First-principles data

compound & symmetry & method & bulk modulus [GPa] \\
\hline
Al$_{2}$Ca$_{2}$Te$_{5}$ & No. 164 & HSE06+D3 & 23 \\
Al$_{2}$Mg$_{2}$S$_{3}$Te$_{2}$ & No. 164 & MACE-MPA-0+D3(BJ) (machine-learned potential) & 40 \\
BiIn$_{4}$Ag$_{2}$SbS$_{4}$ & No. 21 & PET-MAD-S 1.6+D3(BJ) (machine-learned potential) & 51 \\
Ti2WSn & Cmcm & MACE-MPA-0 (machine-learned potential) & 167 \\
GaIn$_{2}$PSb$_{2}$ & No. 119 & MACE-MPA-0 (machine-learned potential) & 50 \\
IrTi$_{5}$ & No. 123 & PET-OMAD-S (machine-learned potential) & 123 \\
Sc$_{2}$CaO$_{4}$ & No. 227 & hybrid DFT (HSE06) & 146 \\
Mg$_{2}$CdZr & No. 123 & PET-MAD-S 1.6 (machine-learned potential) & 61 \\
Rh$_{3}$Ti$_{2}$Y$_{2}$ & No. 166 & MACE-MPA-0 (machine-learned potential) & 56 \\
Ni$_{4}$Pt$_{4}$Fe$_{5}$ & No. 87 & MACE-MPA-0 (machine-learned potential) & 192 \\
Al$_{2}$Mg$_{3}$P$_{4}$ & No. 15 & DFT (PBEsol) & 60 \\
ZrAgZn2 & Fm-3m & DFT (PBEsol) & 120 \\
YLiI$_{4}$ & No. 2 & PET-OMat-S+D3(BJ) (machine-learned potential) & 16 \\
Mn$_{5}$ZrHf$_{4}$ & No. 123 & PET-OMat-S (machine-learned potential) & 133 \\
SrMg2Ag2 & I4/mmm & PET-OMat-S (machine-learned potential) & 37 \\
TiSiO4 & Pmmm & MACE-MPA-0+D3(BJ) (machine-learned potential) & 242 \\